{"compound": "gaseous TeH(CF3)", "system": "name: hydrido(trifluoromethyl)tellurium", "method": "binary-encounter-Bethe (BEB) theory on G0W0 levels//ωB97X-D3(BJ)", "remark": "not checked against measurements", "total electron-impact ionization cross section at 70 eV [Å²]": 9.85, "total electron-impact ionization cross section at 100 eV [Å²]": 9.87, "total electron-impact ionization cross section at 200 eV [Å²]": 8.29, "total electron-impact ionization cross section at 500 eV [Å²]": 5.15, "total electron-impact ionization cross section at 1000 eV [Å²]": 3.20}
{"compound": "nitrogen diffusion from below toward the Ru(10-10) surface", "system": "the most weakly bound atom of an adsorbed layer of 4.3 N atoms/nm² (3 per cell), with the others left on the surface, from its most stable site 2.15 to 4.3 Å deep to that up to 2.15 Å deep", "method": "BEEF-vdW on rescaled rev-vdW-DF2 geometries", "remark": "not checked against measurements", "overall barrier (without zero-point energy) [eV]": 1.22}
{"compound": "Ge4SeS3", "space_group": "P-1", "system": "point defect Cu_{i}, an ordered alloy, in the growth that favours it most, with chemical potentials relative to the elements of -0.37 eV for Cu", "method": "r²SCAN+rVV10 with HSE06 band edges", "remark": "a lower state may be missing; the defect may not keep this charge in a larger cell; not checked against measurements", "formation energy with Fermi level at valence band top (charge +2) [eV]": 0.69}
{"compound": "a-Ga2O3", "system": "H atom (of a hydroxyl; nearest O at 1.035 and 1.44 Å; its O has Ga at 1.89 Å (which has 4 O), Ga at 2.00 Å (4 O)) at an O vacancy holding two H (charge +2; as one H on metal and a hydroxyl; the missing O was bonded to 3 Ga; nearest metals Ga at 1.8 Å, Ga at 1.8 Å, Ga at 2.3 Å, Ga at 2.9 Å and Ga at 3.3 Å)", "method": "LAK on r²SCAN geometries", "remark": "such values missed their lab check, which had only other elements; a learned potential made the glass", "quadrupole coupling C_Q of ²H [MHz]": 0.122, "field-gradient asymmetry η": 0.17}
{"compound": "amorphous phase of In-Ga-Zn-O with 4:1:1 cation stoichiometry", "system": "In atom (with a share of the trapped electrons; neighbours O at 2.10, 2.13, 2.18 and 2.47 Å; H at 2.29 Å; nearest metal In at 3.18 Å; 1.85 Å from the defect) at an O vacancy holding one H (charge -1; as H on metal; the missing O was bonded to 4 In; nearest metals In at 1.9 Å, In at 1.9 Å, In at 2.2 Å, In at 2.7 Å and In at 3.9 Å)", "method": "r²SCAN ΔSCF", "remark": "not checked against measurements; a learned potential made the glass; it may ionize in a larger cell; metals trap two of the electrons, and in HSE06 such forms are almost never as stable as charge +1; without the cell's charged background, about 0.2 eV higher per unit of positive charge", "core-level In 3d binding-energy shift (relative to its element's mean in the defect-free film) [eV]": -0.21}
{"compound": "amorphous In-Ga-Zn oxide (In:Ga:Zn = 2:3:1)", "system": "O atom (bonded to 3 In and 1 Ga; to 2 In and 1 Ga without the defect; 3.88 Å from the defect) at an O vacancy (charge +2; the missing O was bonded to 2 In, 1 Ga and 1 Zn; nearest metals In at 2.1 Å, Ga at 2.2 Å, In at 2.3 Å, Zn at 2.6 Å and In at 3.2 Å)", "method": "LAK on r²SCAN geometries", "remark": "such values missed their lab check; a learned potential made the glass; the sign means little, as η is near 1", "quadrupole coupling C_Q of ¹⁷O [MHz]": -3.87}
{"compound": "ZrSiO4", "space_group": "I4_1/amd", "system": "nearest-neighbor V_{O}–V_{O} pair, charge +1, spin 1/2, about C2v symmetry, nucleus: O with 1 Si at 1.65 Å and 2 Zr at 2.12 to 2.25 Å, 3.85 Å from the atom with the most spin, mean of 2 alike", "method": "PBEsol on HSE06 geometries", "remark": "the sign means little, as η is near 1", "quadrupole coupling eQVzz/h of ¹⁷O [MHz]": 2.98}
{"compound": "bare Mo(110)", "system": "band of the rock of CH3 bonded to Mo and Si (the 3rd highest in wavenumber of 3 such; one mode per cell) at the reacting site after the step SiMe3(NMe2) → SiMe3* + NMe2*, 1.1 nm² cell", "method": "rev-vdW-DF2", "remark": "not checked against measurements; the product may have lower forms", "infrared intensity (per cell, field normal to the surface) [km/mol]": 0.0}
{"compound": "AlAs", "space_group": "F-43m", "system": "Zn_i at the 90° Al-core Shockley partial, Burgers vector 1/6⟨112⟩, line along ⟨110⟩, glide plane (111), core structure: glide set, with the double-period reconstruction, one defect per 16.1 Å of line", "method": "DFT (r2SCAN)", "remark": "this method missed its lab check in Si; includes the potential of a charged line, which depends on the cell", "binding energy to the dislocation (positive if they attract, charge +2) [eV]": 1.67, "binding energy to the dislocation (positive if they attract, charge +1) [eV]": 1.31}
{"compound": "the aqueous cleavage of the Si-Ge bond of Si(OH)2F-GeH3 (a cluster model of SiGe) by water", "system": "3 further explicit waters, in pure water, associative path", "method": "LC-ωPBE-D3(BJ)/SMD//B3LYP-D4", "remark": "this method missed its lab check", "Gibbs energy of the product complex relative to the separated reactants (25 °C) [kJ/mol]": -85.9}
{"compound": "α-Al2O3", "space_group": "R-3c", "system": "C on Al's site next to Si on Al's site, charge -1, C1 symmetry, local vibrational mode: the 2nd highest of 5", "method": "DFT (r2SCAN)", "remark": "its lab check passed, but had no case like this", "isotope shift of the harmonic wavenumber (¹³C in place of ¹²C at the defect's C) [cm-1]": -1.0, "isotope shift of the harmonic wavenumber (³⁰Si in place of ²⁸Si at the defect's Si) [cm-1]": -13.7}
{"compound": "one S adatom on adsorbate-free wurtzite ZnO(10-10)", "method": "rev-vdW-DF2", "remark": "not checked against measurements", "adsorption energy from the free atom (negative if bound) [eV]": -2.543}
{"compound": "hydroxylated (-111) facet of m-HfO2 bearing 2.3 terminal and 2.3 bridging OH groups plus 2.3 adsorbed H2O per nm²", "system": "C atom (bonded to H and 2 O) of intact adsorbed HCOOH, coverage 0.76 per nm²", "method": "PBEsol ΔSCF on r²SCAN+rVV10 geometries", "remark": "not checked against measurements; at best metastable, as a reacted form is lower; less sure, as electrons probably drifted into a level that the hole pulls down", "core-level C 1s binding-energy shift (relative to C bonded to H and 2 O in gaseous HCOOH) [eV]": -1.77}
{"compound": "CH3CHCH2N(CH3)CH3* → CH3CHCHN(CH3)CH3* + H* on the Ni/Si-terminated NiSi(010) surface (lattice parameters b < a < c)", "method": "harmonic transition-state theory on RPBE//rev-vdW-DF2", "remark": "a much lower path may exist", "log10 of the forward rate constant in s⁻¹ (200 °C)": 5.9, "log10 of the forward rate constant in s⁻¹ (300 °C)": 7.4, "log10 of the forward rate constant in s⁻¹ (400 °C)": 8.5, "log10 of the backward rate constant in s⁻¹ (300 °C, per site at unit coverages)": 8.7}
{"compound": "wet-etch step in which H3PO4 and H3O⁺ in water jointly break the Si-O bond of the SiO2 cluster model SiF3-OSiH3", "system": "3 further explicit waters, etchant at 1 mol/L, its parts already together, associative path", "method": "PBE0-D3(BJ)/SMD//B3LYP-D4", "remark": "this method missed its lab check; rough, as its top isn't a saddle", "Gibbs energy barrier at 25 °C (largest rise from the reactants or any minimum reached first) [kJ/mol]": 57.8, "log10 of the Eyring rate per bond in s⁻¹ (25 °C, 1 mol/L of preassociated etchant)": 2.7}
{"compound": "Ru2Al3", "space_group": "I4/mmm", "system": "freestanding 1.09-nm-diameter nanowire oriented along the [110] direction, 30 atoms per repeat, as Al18Ru12", "method": "DFT (r2SCAN)", "remark": "magnetic here, unlike the bulk, perhaps spuriously", "mean change in bond length on relaxing from the ideal cut [%]": -1.1, "largest distance between nuclei across the wire [Å]": 10.3}